DFT results

When N$_{2}$* dissociation to 2 N* on Ru(0001) pre-covered with 11.8 O atoms/nm² (1.02 nm² surface supercell) is calculated with RPBE//rev-vdW-DF2 (remark: the reactant is unbound in this method, so this means little), the activation barrier relative to the adsorbed reactant is 3.46 eV.
We ran r²SCAN ΔSCF on r²SCAN+rVV10 geometries on a C atom (bonded to O and 2 C, and to Si of the surface) of intact adsorbed hexafluoroacetylacetone (enol) on adsorbate-free CoSi$_{2}$(111) cut to expose an intact Si-Co-Si sandwich layer (surface coverage 0.91 nm⁻²) (remark: its lab check passed, but had no case like this) and found that its Fermi-referenced C 1s XPS binding energy calibrated to a single measured peak is 285.53 eV.
When Mg on Ga's site in free-standing monolayer GaSe is calculated with r²SCAN+rVV10 (remark: not checked against measurements), the formation energy when neutral (from hcp Mg and solid Ga) is 0.20 eV.
We ran LAK ΔSCF on r²SCAN geometries on an O atom (bonded to 4 Hf at 2.18 to 2.65 Å; 2.1 Å from the defect's centre; 3.8 Å into the monoclinic HfO2(010) from the electrode's outer plane) at interstitial H (1.7 Å into the monoclinic HfO2(010) from the electrode's outer plane) in a stack of (010)-oriented monoclinic HfO$_{2}$ between two (001)-oriented TiN electrodes (remark: atoms' shifts narrowly missed their lab check; one small model of the interface; the stack has a lower, rebuilt form; includes a wider rearrangement of the stack; atoms move off their sites; the shift's zero is unsure by a few tenths of an eV) and found that its O 1s CLS vs. the average BE 3–5.5 Å from the metal in defect-free m-HfO$_{2}$(010) is -0.50 eV.
When Sr-Zr codoped zincblende GaN with 8.33% and 8.33% of the cations replaced, respectively (cell and ions relaxed to zero stress, single Ga$_{40}$Sr$_{4}$Zr$_{4}$N$_{48}$ SQS cell) is calculated with r²SCAN+rVV10, the ECN(Ga) is 4.0, the mean interatomic distance from Ga to its bonded neighbors is 1.958 angstrom, the ECN(Zr) is 4.0, the mean interatomic distance from Zr to its bonded neighbors is 2.074 angstrom, the ECN(Sr) is 3.9 and the mean interatomic distance from Sr to its bonded neighbors is 2.402 angstrom.
We ran r²SCAN+rVV10 on 4-atom Rh nucleus on a Cu(111) substrate (most stable configuration found, no reaction with the surface) (remark: this method missed its lab check) and found that its energy released per atom when isolated adatoms aggregate into the cluster (positive if exothermic) is 1.00 eV, its E_(N−1) + E$_{1}$ − E$_{N}$ (adsorbed clusters and isolated adatom) is 1.59 eV, its energy per atom relative to the bulk metal is 1.32 eV, its binding energy per atom relative to free atoms (positive = bound) is 4.47 eV and its E$_{frag}$ (2 + 2 atoms, fragments adsorbed) is 1.77 eV.
When P on Si's site in Si2N2O (space group Cmc21) (charge -1, atom: N with 2 Si at 1.73 to 1.74 Å and 1 P at 1.76 Å, 1.7 Å from the defect) is calculated with HSE06 ΔSCF on r²SCAN geometries (remark: such values missed their lab check), the N 1s XPS chemical shift relative to the defect-free host is -0.78 eV.
We ran RPBE on r²SCAN+rVV10 geometries on an MFM capacitor at 0 V (ferroelectric: Pca21 Hf$_{0.5}$Zr$_{0.5}$O$_{2}$ (111), both electrodes: Rh (111)) (6 cation planes thick, ordered alloy, fcc Rh strained to fit the film, abrupt single-domain model, polarization counted from cubic fluorite, polarized from bottom to top, with one O vacancy in the outermost layer at the top interface, one per 45 Å², neutral cell) (remark: not checked against measurements) and found that its formation energy of a vacancy with respect to O$_{2}$ at 0 K, without correction is 2.89 eV.
When the nonpolar orthorhombic Pbcn polymorph of HfO$_{2}$ (+2% biaxial strain relative to the polar phase's (011) plane, lowest-energy orientation for this phase) is calculated with r²SCAN+rVV10, the cell volume normalized per cation site is 36.11 Å3 and the mean in-plane stress (tensile positive) is -2.8 GPa.
When anatase TiO2 with 1 Mg for Ti and 1 interstitial Mg in 8 formula units (lowest arrangement found, stress-free, space group P1, the ideal anatase cell's axes a ≤ b) is calculated with PBEsol on r²SCAN+rVV10 geometries (remark: not checked against measurements), the a-axis Born effective charge averaged over the O atoms is -2.94 e, the bb component of the Born effective charge tensor averaged over O sites is -2.78 e and the average c-axis Born charge of oxygen is -2.62 e.
We ran PBE0-D3(BJ)/SMD//B3LYP-D4 with no outer waters and a literature proton hydration energy on the aqueous equilibrium [WO(C2O4)(OH)2(H2O)] ⇌ [WO2(C2O4)(OH)(H2O)]⁻ + H⁺ (ligand, in any protonation state: oxalate) (remark: the same calculation in ωB97M-V/SMD missed its lab check; the method's mean absolute error on like measurements is 4.1 log units) and found that its ionisation constant pKa at 25 °C is -3.7.
We ran PBEsol on rescaled r²SCAN geometries on interstitial B in hexagonal Ti (space group P6$_{3}$/mmc, no. 194) (lowest-energy site, B coordinated by 6 Ti, relative to α-rhombohedral B) (remark: the same calculation in r2SCAN missed its lab check on heats of solution) and found that its E$_{sol}$ (no ZPE) is -0.19 eV.
When the reaction cyclo[CH(SiCl)CHCHCHCH]* → cyclo[CH(Si)CHCHCHCH]* + Cl* on Ni-terminated δ-Ni2Si(100) (axes b < a < c) is calculated with r²SCAN+rVV10//rev-vdW-DF2 (remark: the same calculation in rev-vdW-DF2 missed its lab check; no saddle, as the path falls straight to the products), the barrier along the proposed path, relative to the adsorbed reactant is 0.00 eV.
When the gas-phase dissociation ZrCl3(OMe) → ZrCl3 + OCH3 is calculated with r²SCAN-D4//ωB97X-D3(BJ) (remark: not checked against measurements), the bond cleavage energy at 0 K is 4.83 eV.
When the gas-phase dissociative ionization e⁻ + CoCl2(SMe2) → CoCl2⁺ + Me2S + 2 e⁻ is calculated with r²SCAN-D4//ωB97X-D3(BJ) (remark: not checked against measurements), the E$_{th}$ (thermochemical, 0 K) is 11.05 eV.
We ran CCSD(T)//ωB97X-D3(BJ) on the gas-phase EI fragmentation pathway MoH$_{2}$Cl + e⁻ → MoHCl + H⁺ + 2e⁻ (remark: not checked against measurements) and found that its E$_{th}$ (thermochemical, 0 K) is 16.05 eV.
We ran HSE06 (partly with r²SCAN force constants) + T-matrix and Boltzmann transport on an Er atom occupying an In lattice site in rhombohedral ZnInGaO$_{4}$ (space group R3m, no. 160) (direction-averaged, ordered cell, neutral charge state) (remark: the same calculation in r2SCAN missed its lab check; the real, disordered material conducts heat much less well) and found that its lattice heat conductivity for 1 × 10¹⁷ defects per cubic centimetre at 300 K is 25.4 W/(m K), its phonon heat conductivity for 1 × 10¹⁸ defects per cubic centimetre at 300 K is 25.3 W/(m K), its lattice heat conductivity for 1 × 10¹⁹ defects per cubic centimeter at 300 K is 24.9 W/(m K), its lattice thermal conductivity (LTC) with 1 × 10^20 defects/cm^3 at T = 300 K is 22.6 W/(m K) and its phonon heat conductivity for 1 × 10²¹ defects per cubic centimeter at 300 K is 16.2 W/(m K).
We ran DD-r²SCAN on a Ge atom occupying a Hf lattice site in monoclinic HfZrO$_{4}$ (space group Pc, no. 7) (ordered alloy, lowest-energy configuration for each charge state) (remark: not checked against measurements) and found that its relaxation volume ΔV$_{rel}$ of the +1 charge state, Fermi energy at the valence band edge is -0.3 Å3 and its relaxation volume of the defect with charge +1, electron chemical potential at the CBM is 1.9 Å3.
When the reaction CH3NH2* → CH2NH2* + H* on Ni/Si-terminated NiSi(111) is calculated with r²SCAN+rVV10//rev-vdW-DF2 (remark: not checked against measurements), the energy of reaction with all species adsorbed separately is -0.30 eV.
When the elementary step Mo(NH$_{2}$)I$_{4}$* → Mo(NH)I$_{4}$* + H* on β-Mo$_{2}$N(001) (Mo/N termination) is calculated with harmonic transition-state theory on rev-vdW-DF2 (remark: this method missed its lab check on barriers; a pose with a barely broken bond is lower; close to its periodic image, so may depend on the cell's size), the log10 k$_{b}$ (s⁻¹ per site, unit coverages) at 300 °C is 3.6.
We ran PBEsol ΔSCF on HSE06+D3(BJ) geometries on an O atom (bonded to 2 Hf at 1.97 to 1.98 Å with an angle of 133°; 2.2 Å into the amorphous HfO2 from the interface) in a stack of monolayer WS$_{2}$ capped with amorphous HfO$_{2}$ (remark: atoms' shifts narrowly missed their lab check; one small model of the interface) and found that its O 1s BE shift (reference: mean peak position inside the amorphous HfO$_{2}$ film) is -0.84 eV, its O 1s binding-energy shift in the initial-state approximation, referenced to the mean line inside the amorphous HfO$_{2}$ layer is -0.69 eV and its screening contribution to the O 1s binding energy shift relative to the average in the amorphous HfO$_{2}$ interior is -0.15 eV.
We ran r²SCAN on HSE06 geometries on Ir on Si's site in diamond cubic Si (space group Fd-3m) (charge 0, spin 1/2, about C3v symmetry, nucleus: Si with 4 Si at 2.35 to 2.36 Å, 6.01 Å from the atom with the most spin, mean of 3 alike) and found that its ∫(ρ↑ − ρ↓) dV over the atom's Voronoi cell is 0.019 electrons.
We ran CCSD(T)//ωB97X-D3(BJ) on the dissociative attachment process e + CH$_{2}$Cl → H⁻ + CHCl in the gas phase (remark: not checked against measurements; a ground state's spin is unsure; spin-contaminated) and found that its E$_{th}$ (thermochemical, 0 K) is 3.61 eV.
We ran PBE0-D3(BJ) on the gas-phase reaction BCl2(OtBu) → BCl2(OH) + Me2C=CH2 (remark: not checked against measurements) and found that its enthalpy of activation at 298 K (one step) is 186.5 kJ mol⁻¹ and its Δ‡S (one step, 298 K, 1 bar) is 28 J/(mol K).
When the gas-phase dissociative ionization e⁻ + Sn(tBu)(NMe2)3 → Sn(tBu)(NMe2)2 + NMe2⁺ + 2 e⁻ is calculated with r²SCAN-D4//ωB97X-D3(BJ) (remark: not checked against measurements; a ground state's spin is unsure; the ion is taken intact, though it has a lower isomer), the E$_{th}$ (thermochemical, 0 K) is 10.63 eV.
We ran PBEsol on the Zr–vacancy pair moving on the Ag sublattice in Ag (path: the lowest for long-range travel) and found that its migration energy barrier is 0.74 eV.
When the gas-phase ligand-exchange reaction In(CH$_{3}$)$_{3}$ + Al(CH$_{3}$)$_{2}$Cl → In(CH$_{3}$)$_{2}$Cl + Al(CH$_{3}$)$_{3}$ is calculated with collision-limit rate theory on PW6B95-D3(BJ)//ωB97X-D3(BJ) (remark: not checked against measurements; no saddle was found, and the real rate may be far lower), the base-10 logarithm of an upper limit to the limiting high-pressure rate constant k$_{∞}$ in cm³ molecule⁻¹ s⁻¹ at 100 °C is -11.3, the base-10 logarithm of an upper limit to the limiting high-pressure rate constant k$_{∞}$ in cm³ molecule⁻¹ s⁻¹ at 200 °C is -11.0, the base-10 logarithm of an upper limit to the limiting high-pressure rate constant k$_{∞}$ in cm³ molecule⁻¹ s⁻¹ at 300 °C is -10.8 and the base-10 logarithm of an upper limit to the limiting high-pressure rate constant k$_{∞}$ in cm³ molecule⁻¹ s⁻¹ at 400 °C is -10.7.
When the gas-phase reaction of Ta((CH$_{3}$)$_{3}$CN)(N(CH$_{3}$)$_{2}$)3 with NH$_{3}$ to form the addition product Ta((CH$_{3}$)$_{3}$CNH)(N(CH$_{3}$)$_{2}$)3(NH$_{2}$) is calculated with PBE0-D3(BJ)//ωB97X-D3(BJ) (remark: not checked against measurements), the activation enthalpy ΔH‡ at 298 K for the singlet pathway from isolated reactants is 48.2 kJ mol⁻¹.
When the ligand transfer F* + HCl → Cl* + HF, which hands Cl to a top Hf atom (originally bonded to 6 F) on (100) HfF$_{4}$ surface (surface unit cell of 1.52 nm²) is calculated with r²SCAN+rVV10, the zero-point correction to the activation barrier from the adsorbed state is -0.06 eV, the zero-point correction to the apparent activation barrier, measured from the separated reactants is 0.02 eV, the ZPVE correction to the adsorption energy before reaction is 0.08 eV and the ZPE correction to the reaction energy (separated reactants → separated products) is 0.05 eV.
When an O atom (of a hydroxyl; neighbours Zn at 1.98 Å (which has 4 O), Zn at 2.05 Å (4 O), Zn at 2.06 Å (4 O); H at 0.989 Å; 0.99 Å from the defect) at interstitial H (charge +1; as a hydroxyl; nearest metals Zn at 2.3 Å, Zn at 2.4 Å, Zn at 2.8 Å, In at 2.9 Å and Zn at 2.9 Å) in amorphous oxide with a metal composition of In:Ga:Zn = 4:2:3 is calculated with LAK with a full core hole on r²SCAN geometries (remark: such values missed their lab check; a learned potential made the glass), the ΔE$_{onset}$ (O K-edge XAS, relative to the same atom without the defect) is 1.63 eV and the defect-induced shift of the same atom's O K-edge absorption centroid is 0.82 eV.
We ran harmonic transition-state theory on RPBE//rev-vdW-DF2 on the surface reaction CH$_{3}$NH_ads → CH$_{3}$N_ads + H_ads on HfN(100), Hf/N termination (remark: the program warned about an electronic state) and found that its log10 of the forward rate constant in s⁻¹ at 200 °C is 1.0, its log10 of the forward rate constant in s⁻¹ at 300 °C is 3.3, its log10 of the forward rate constant in s⁻¹ at 400 °C is 5.0 and its log10 k$_{b}$ (s⁻¹ per site, unit coverages) at 300 °C is 1.0.
When NH* → H* + N* on Co/Si-terminated CoSi(100) is calculated with harmonic transition-state theory on r²SCAN+rVV10//rev-vdW-DF2 (remark: the same calculation in rev-vdW-DF2 missed its lab check on barriers; the energy of spin polarization is rev-vdW-DF2's; the slab's lower magnetic state isn't used), the log10 k$_{b}$ (s⁻¹ per site, unit coverages) at 300 °C is 5.6.